Computed values

We ran DFT-PBEsol on Zn_{Ga} in GaAl2P3 (P2_1, no. 4) (1/4 substitution) and found that its calculated width of the largest electronic gap close to EF is 1.543 eV and its calculated E_LUMO − E_HOMO is 0.000 eV.
We ran OFR2 on PtZn3 (Pmmn) (remark: doubtful: it includes the strain energy of another functional's geometry) and found that its ΔEf is -0.38 eV per atom.
We ran rMS-RPBEl on LaIrNi2 (R3m) and found that its electronic DOS in a window of about ±0.2 eV centered on the Fermi energy is 0.637 states/eV per atom and its average Fermi velocity is 3.193 10⁵ m/s.
When the (110) surface of Ti3TaMn2 (P4/mmm) (8.4 Å film) is calculated with DFT-r2SCAN, the electronic DOS in a window of about ±0.2 eV centered on the Fermi energy is 0.973 states/eV per atom.
We ran HISS on a (11-20) film of RbScS2 (about 10 Å thick, with K for the outermost Rb) and found that its IP is 5.30 eV.
When V_{N}^{0} (next to 3 Nb and 3 Ti) in TiNb3C2N2 (R3m, no. 160) (32-site supercell) is calculated with TASK, the electronic DOS in a window of about ±0.4 eV centered on the Fermi energy is 0.309 states/eV per atom.
When ScAgCrWO8 (I-4m2, no. 119) is calculated with B3PW91 (remark: doubtful: it includes the strain energy of another functional's geometry), the mixing enthalpy with respect to I-4m2 ScAgCr2O8 and I-4m2 ScAgW2O8 is 39.32 meV per atom.
When the (001) surface plane of CaLa5Au6 (Immm, no. 71) (thickness t = 15.7 Å) is calculated with DFT-HSE06 (remark: doubtful), the electronic DOS in a window of about ±0.2 eV centered on the Fermi energy is 0.599 states/eV per atom.
When Cl substituting for S in AgHS (Ama2) (1 in 8) is calculated with DFT-HSE06, the calculated width of the largest electronic gap close to EF is 1.542 eV and the calculated E_LUMO − E_HOMO is 0.000 eV.
When TiVO4 (Pmma) is calculated with DFT-HSE06, the total magnetic moment per atom is 0.17 μ_B/atom.
We ran optB88-vdW on the (110) surface plane of In2HfCl2Br4 (C2/m, no. 12) (thickness t = 11.7 Å) and found that its IP is 6.73 eV.
We ran mTASK on the (001) surface of MgCuP (P4/nmm) (18.3 Å film) and found that its IP is 2.21 eV.